{"compound": "Cs2Au3", "space_group": "Immm", "method": "r²SCAN, from the optical spectrum", "plasma energy of the free electrons [eV]": 3.16}
{"compound": "In4Al15BAs20", "space_group": "P1", "method": "r²SCAN+rVV10", "density [g/cm³]": 4.26, "energy above competing phases [meV/atom]": 33, "cohesive energy [eV/atom]": 3.86}
{"compound": "MgRh2Se4", "space_group": "Fd-3m", "system": "(100) surface", "method": "r²SCAN+rVV10", "remark": "may be polar", "surface energy [J/m²]": 0.98}
{"compound": "Pt2BeGa2", "space_group": "P-3m1", "method": "PBEsol", "shear modulus [GPa]": 50, "Young's modulus [GPa]": 136}